Computed values

compound  space group  functional  B/G  longitudinal speed of sound [km/s]  speed of sound (transverse waves) [km/s]  average acoustic velocity [km/s]  Debye characteristic temperature [K]  minimum lattice contribution to the thermal conductivity [W/m-K]
BaNbAsO6  P312, No. 149  r²SCAN  2.49  5.64  2.88  3.23  393  1.1
CrSbS3  P21/m  r²SCAN+rVV10  1.84  3.98  2.23  2.49  267  0.61